DFT results

(001)-oriented polar orthorhombic Hf0.5Zr0.5O2 (space group Pca2_1) between short-circuited nitrogen-terminated TiN(111) electrodes, 8 cation planes thick, ordered alloy, rock-salt TiN strained to fit the film, abrupt single-domain model, polarization counted from cubic fluorite, with 1/2 O removed for each outermost cation at its top interface, polarized toward the top interface, planes counted from the interface that the polarization points away from
functional: r²SCAN+rVV10
remark: not checked against measurements; an electrode reconstructed
out-of-plane polar shift between the cation and anion sublattices at cation layer 2: 0.31 Å
out-of-plane polar shift between the cation and anion sublattices at cation layer 3: 0.32 Å
out-of-plane polar shift between the cation and anion sublattices at cation layer 4: 0.32 Å
out-of-plane polar shift between the cation and anion sublattices at cation layer 5: 0.33 Å
out-of-plane polar shift between the cation and anion sublattices at cation layer 6: 0.32 Å
out-of-plane polar shift between the cation and anion sublattices at cation layer 7: 0.30 Å